{"compound": "Mg₃La₃Zn₂Al intermetallic", "space_group": "P6̄2m", "method": "AM05", "formation energy [eV/atom]": -0.21}
{"compound": "Ti2GaO", "space_group": "R3m", "method": "TM", "remark": "doubtful: the cell isn't fully relaxed", "volume [Å³/atom]": 12.7}
{"compound": "LiTaIrAl intermetallic", "space_group": "F4̄3m", "system": "external pressure of 12 GPa", "method": "HSE06", "computed smallest direct gap [eV]": 2.131}
{"compound": "Li2TeO3", "space_group": "P321", "method": "r2SCAN+D3(BJ)", "mean electron effective mass [m_e]": 1.31}
{"compound": "cesium lithium magnesium oxide (CsLiMgO₂)", "space_group": "C2/m", "method": "r²SCAN", "remark": "without LO-TO splitting", "highest zone-center phonon frequency [cm-1]": 581}
{"compound": "MgCd₂SeSTe", "space_group": "Cm", "system": "+3% equibiaxial strain in (001), other strain components zero", "method": "PBEsol", "lowest optical phonon at the zone centre (negative if imaginary) [cm⁻¹]": 49.13}
{"compound": "ZrNi₄Au intermetallic", "space_group": "F4̄3m", "method": "PBEsol", "Poisson's ratio (Hill average)": 0.297, "longitudinal speed of sound in a polycrystal [km/s]": 5.489, "transverse speed of sound in a polycrystal [km/s]": 2.947, "elastic Debye temperature [K]": 419.1}
{"compound": "BaCaCu₂AsP", "space_group": "C2/m", "method": "HSE06", "formation energy [eV/atom]": -0.92}
{"compound": "La₂PdIrIn₄ intermetallic", "space_group": "Amm2", "method": "HSE12+SOC", "computed band gap [eV]": 0.00}
{"compound": "Nb₅Fe intermetallic", "space_group": "P4/mmm", "system": "+1.6% equibiaxial strain in (001), other strain components zero", "method": "HSE06", "computed band gap [eV]": 0.00}
{"compound": "Y₂CBr₂", "space_group": "R3̄m", "system": "[112̄0], [0001] shear strain component = +2.4%", "method": "HSE06+D3", "computed band gap [eV]": 1.63}
{"compound": "Ga₃BN₂P₂", "space_group": "P3m1", "method": "TM", "volume [Å³/atom]": 13.5}